Simulation summary

DFT-LDA predicts that AgAl2CuSc4 [P4/mmm] ((001) plane strained biaxially by +2%) has a density of states within about 0.2 eV of the Fermi level of 0.891 states/eV per atom, an energy relative to the unstrained cell of 3.596 meV/atom and a mean in-plane stress, positive in tension of 1.605 GPa.
vdW-DF-C09 gives ordered Si0.5Ge0.125Sn0.375 [Cmm2] ((001) plane strained biaxially by +0.8%) a density of states within about 0.2 eV of the Fermi level of 0.028 states/eV per atom.
GGA-PBE predicts that TaTi [Cmmm] has a density of states within about 0.2 eV of the Fermi level of 1.734 states/eV per atom and a mean Fermi velocity of 3.606 10⁵ m/s.
AM05 gives InIr [Pm-3m] ((001) plane strained biaxially by +3%) a density of states within about 0.2 eV of the Fermi level of 0.561 states/eV per atom, a mean Fermi velocity of 3.880 10⁵ m/s, an energy relative to the unstrained cell of 4.994 meV/atom and a mean in-plane stress, positive in tension of 4.099 GPa.
GGA-PBEsol gives AgGaS2 [Pmn2_1] a density of states within about 0.2 eV of the Fermi level of 0.028 states/eV per atom.
DFT-LDA gives FeNiPt [P3m1] ((0001) plane strained biaxially by +1%) a density of states within about 0.2 eV of the Fermi level of 0.888 states/eV per atom, a mean Fermi velocity of 3.899 10⁵ m/s, a spin polarisation near the Fermi level of -56.49 %, a largest spin moment on one atom of 2.771 μB, an energy relative to the unstrained cell of 3.784 meV/atom and a mean in-plane stress, positive in tension of 4.846 GPa.
DFT-LDA gives Al2BiNi4Sb [Pm] a density of states within about 0.2 eV of the Fermi level of 0.400 states/eV per atom.
r²SCAN+rVV10 predicts that full-Heusler AlRu2Ti has a density of states within about 0.2 eV of the Fermi level of 0.854 states/eV per atom, a mean Fermi velocity of 3.448 10⁵ m/s, a shear modulus (Hill average) of 103.2 GPa, a Young's modulus (Hill average) of 269.7 GPa, an elastic constant C11 of 371.8 GPa and an elastic constant C12 of 161.5 GPa.
GGA-PBEsol predicts that MoPt2 [Immm] (+1.5% shear strain between [001] and [010]) has a density of states within about 0.2 eV of the Fermi level of 0.599 states/eV per atom, a mean Fermi velocity of 5.387 10⁵ m/s, an energy relative to the unstrained cell of 2.151 meV/atom and a shear stress of 3.070 GPa.
GGA-PBE gives NTc [P6_3/mmc] ((0001) plane strained biaxially by -1.2%) a density of states within about 0.2 eV of the Fermi level of 0.570 states/eV per atom, a mean Fermi velocity of 6.000 10⁵ m/s, an energy relative to the unstrained cell of 2.735 meV/atom and a mean in-plane stress, positive in tension of -4.599 GPa.
GGA-PBE gives ordered CuS0.5Se0.5 [P-6m2] a density of states within about 0.2 eV of the Fermi level of 0.722 states/eV per atom, a mean Fermi velocity of 4.386 10⁵ m/s, an elastic constant C11 of 116.0 GPa, an elastic constant C12 of 90.35 GPa, an elastic constant C13 of 78.56 GPa and an elastic constant C33 of 119.5 GPa.
GGA-PBE predicts that MoNTi [P3m1] has a density of states within about 0.2 eV of the Fermi level of 0.401 states/eV per atom and a mean Fermi velocity of 4.932 10⁵ m/s.